Compound, Symmetry, System, Method, Remark, Result
HfZrO4 (hafnium zirconate), "Pc, #7", "La–N complex (LaZr–NO), polar orthorhombic phase, Hf and Zr in alternate (001) planes, charge +1, spin 1/2, on the O site with 2 Hf and 2 Zr at a mean 2.19 Å, about C1 symmetry, nucleus: Zr with 6 O at 1.97 to 2.25 Å and 1 N at 2.17 Å, 2.17 Å from the atom with the most spin", HSE06, the isotropic part lacks core polarization, "b(⁹¹Zr) (axial hf coupling, A∥ = a + 2b) 0.38 MHz"
a shorted capacitor of polar (Pca21) Hf0.5Zr0.5O2 (001) between Ag(111) electrodes, -, "8 cation planes thick, ordered alloy, fcc Ag strained to fit the film, abrupt single-domain model, polarization counted from cubic fluorite, polarized from bottom to top, with one O moved from the film's outermost layer into the electrode at the bottom interface, one per 79 Å², neutral cell", r2SCAN+rVV10, this method missed its lab check, energy cost of moving the O atom from the film into the electrode 3.25 eV
Zn7MgSe8, "F-43m, #216", "Hf incorporated on the Mg sublattice (HfMg), ordered alloy", DD-RSH-CAM, -, "nearest-neighbour Hf–Se distance, charge state +2 2.52 Å; distance of the Hf atom from the lattice site, charge +2 0.03 Å; nearest-neighbour Hf–Se distance, charge state +1 2.56 Å; distance of the Hf atom from the lattice site, charge +1 0.01 Å; nearest-neighbour Hf–Se distance, charge state 0 2.59 Å; distance of the Hf atom from the lattice site, charge 0 0.02 Å"
β-trisilicon tetranitride, -, "interstitial Ag (Ag_i), charge -2, spin 1/2, about Cs symmetry, nucleus: N with 3 Si at 1.67 to 1.74 Å, 3.98 Å from the atom with the most spin", HSE06, this charge is never the stable one, isotropic part of the nitrogen-14 hyperfine tensor 6.63 MHz; axial part b of the ¹⁴N hyperfine interaction (A∥ = a_iso + 2b) 0.54 MHz; e²Qq/h (¹⁴N) -1.51 MHz; asymmetry parameter η 0.56; N↑ − N↓ in the atom's Voronoi cell 0.010 electrons; s contribution to the site's PAW-sphere spin magnetisation 0.002 electrons
supported Zn_5 cluster on θ-TaN(0001) terminated by a complete NH layer at the next N positions, -, unreacted with the surface, PBEsol, "the same calculation in r2SCAN+rVV10 missed its lab check; a larger cell may hold a lower, longer shape; an idealized termination", E(heaped or upright) − E(flat-lying) -0.88 eV
a-Ga-Zn-O (cation ratio Ga:Zn = 1:5), -, "Ga atom (with a share of the trapped electrons; neighbours O at 1.87, 1.88 and 1.94 Å; nearest metal Zn at 2.44 Å; 1.55 Å from the defect) at an O vacancy (charge 0; the missing O was bonded to 1 Ga and 3 Zn; nearest metals Ga at 1.5 Å, Zn at 1.6 Å, Zn at 2.7 Å, Zn at 2.8 Å and Zn at 3.1 Å)", r2SCAN, such values missed their lab check; a learned potential made the glass, ⁷¹Ga quadrupole coupling constant (C_Q) -16.8 MHz; electric field gradient asymmetry parameter 0.81
TaB2 (tantalum diboride), "P6/mmm, #191", migration of the W interstitial, r2SCAN, -, magnetic moment of W at the transition state 0 μB; relaxation volume at the saddle point 31.3 Å^3; shortest W–B separation in the transition-state geometry 2.15 Å; shortest W–Ta separation in the transition-state geometry 2.54 Å
"indium-doped HfO2 in the polar Pca2_1 phase, In on 6.25% of cation sites with compensating V_O on 1.56% of O sites", -, "(001) film with εxx = εyy = +2% in the film plane, one Hf30In2O63 SQS supercell, homogeneous reversal via space group Pbcm, O atoms traversing the cation planes", r2SCAN+rVV10, -, average displacement of the anions with respect to the cations 0.730 Å; effective anion charge averaged over the switching path -2.09 e